Zr2TaRh (P4/mmm), Ta-site W, 1 in 8 | r²SCAN+SOC | N(E) within ~0.4 eV of E_F: 0.781 states/eV per atom
Pb6Se5 (C2/m), In substituting for Pb (site 2 of 2), 1 in 18 | DFT (r2SCAN) (remark: doubtful: the cells may differ in a second way, such as a distortion that only some of them made, so their differences needn't come from the stated change) | substitutional energy: 0.14 eV